Simulation summary

polar orthorhombic (Pca21) HfO₂ with Lu on 3.12% of the cation sites and Nb on 3.12% of the cation sites, cell and ions relaxed to zero stress, single Hf₃₀LuNbO₆₄ SQS cell
functional: DFT-HSE06
remark: not checked against measurements
average high-frequency dielectric constant ε_∞: 4.45

tetragonal (P42/nmc) ZrO2 with Ca on 3.12% of the cation sites and compensating vacancies on 1.56% of the O sites, clamped to the polar phase's (111) plane at +3% biaxial strain, in its own lowest orientation, one quasi-random Zr31CaO63 cell
functional: r2SCAN+rVV10
remark: not checked against measurements; the tetragonal cell is distorted, and is tetragonal only on average
average high-frequency dielectric constant ε_∞: 4.95

tetragonal (P42/nmc) Hf0.5Zr0.5O2 with Si on 6.25% of the cation sites, clamped to the polar phase's (111) plane at +3% biaxial strain, in its own lowest orientation, one quasi-random Hf15Zr15Si2O64 cell
functional: r2SCAN+rVV10
remark: not checked against measurements; the tetragonal cell is distorted, and is tetragonal only on average
average high-frequency dielectric constant ε_∞: 4.75

charge-compensated Sm-doped tetragonal ZrO₂ (P42/nmc) with Sm on 12.5% of cation sites and vacancies on 3.12% of O sites, cell and ions relaxed to zero stress, single Zr₂₈Sm₄O₆₂ SQS cell
functional: r2SCAN+rVV10
remark: not checked against measurements; the cell is held, and may deform if free
average high-frequency dielectric constant ε_∞: 4.98

tetragonal ZrO₂:Sn (P42/nmc, Sn at 37.5% of cations), cell and ions relaxed to zero stress, single Zr₂₀Sn₁₂O₆₄ SQS cell
functional: DFT-r2SCAN
remark: not checked against measurements
average high-frequency dielectric constant ε_∞: 4.75

(Al,Si):HfO₂, tetragonal P42/nmc, 12.5% Al plus 6.25% Si cation-site substitution with compensating vacancies on 3.12% of O sites, cell and ions relaxed to zero stress, single Hf₂₆Al₄Si₂O₆₂ SQS cell
functional: DFT-PBEsol
remark: not checked against measurements; the tetragonal cell is distorted, and is tetragonal only on average
average high-frequency dielectric constant ε_∞: 4.76

polar orthorhombic (Pca21) ZrO2 with Lu on 12.5% of the cation sites and Nb on 12.5% of the cation sites, stress-free, one quasi-random Zr24Lu4Nb4O64 cell
functional: DFT-PBEsol
remark: not checked against measurements
average high-frequency dielectric constant ε_∞: 5.62

monoclinic (P21/c) HfO2 with Ni on 9.38% of the cation sites and compensating vacancies on 4.69% of the O sites, stress-free, one quasi-random Hf29Ni3O61 cell
functional: r2SCAN+rVV10
remark: not checked against measurements; an electronic state is unsure
average high-frequency dielectric constant ε_∞: 4.52

polar orthorhombic (Pca21) HfO₂ with Ni on 3.12% of the cation sites and compensating vacancies on 1.56% of the O sites, cell and ions relaxed to zero stress, single Hf₃₁NiO₆₃ SQS cell
functional: r2SCAN+rVV10
remark: not checked against measurements
average high-frequency dielectric constant ε_∞: 4.71

(Y,Si):HfO₂, tetragonal P42/nmc, 12.5% Y plus 6.25% Si cation-site substitution with compensating vacancies on 3.12% of O sites, cell and ions relaxed to zero stress, single Hf₂₆Y₄Si₂O₆₂ SQS cell
functional: DFT (LDA)
remark: not checked against measurements; the tetragonal cell is distorted, and is tetragonal only on average; the cell is held, and may deform if free
average high-frequency dielectric constant ε_∞: 4.91

monoclinic (P21/c) Hf0.5Zr0.5O2 with Y on 6.25% of the cation sites, Ti on 3.12% of the cation sites and compensating vacancies on 1.56% of the O sites, stress-free, one quasi-random Zr15Hf14Y2TiO63 cell
functional: r2SCAN+rVV10
remark: not checked against measurements
average high-frequency dielectric constant ε_∞: 4.70

ZrO₂:Cd (6.25 cat%) in the monoclinic P21/c phase with compensating V_O on 3.12% of sites, cell and ions relaxed to zero stress, single Zr₃₀Cd₂O₆₂ SQS cell
functional: r2SCAN+rVV10
remark: not checked against measurements
average high-frequency dielectric constant ε_∞: 4.80

monoclinic ZrO₂ (space group P21/c) in which lanthanum substitutes for 6.25% of the cations, filling one by one consecutive cation layers normal to b of the polar phase, and 1.56% of the oxygen sites are left empty to compensate, supercell of Zr₃₀La₂O₆₃, σ_ij = 0 for all components
functional: DFT-PBEsol
remark: not checked against measurements
average high-frequency dielectric constant ε_∞: 5.28

polar orthorhombic ZrO₂ (space group 29) with a cation-site Ce fraction of 6.25%, cell and ions relaxed to zero stress, single Zr₃₀Ce₂O₆₄ SQS cell
functional: r2SCAN+rVV10
remark: not checked against measurements
average high-frequency dielectric constant ε_∞: 5.18

Ga-Ta co-doped m-HfO₂ (P21/c), 12.5 cat% Ga and 12.5 cat% Ta, cell and ions relaxed to zero stress, single Hf₂₄Ga₄Ta₄O₆₄ SQS cell
functional: DFT-r2SCAN
remark: not checked against measurements
average high-frequency dielectric constant ε_∞: 4.64

Pca21-phase HfO₂ doped with 6.25% Y and 3.12% Si (cation-site basis) and containing 1.56% compensating O vacancies (O-site basis), cell and ions relaxed to zero stress, single Hf₂₉Y₂SiO₆₃ SQS cell
functional: DFT-r2SCAN
remark: not checked against measurements
average high-frequency dielectric constant ε_∞: 4.59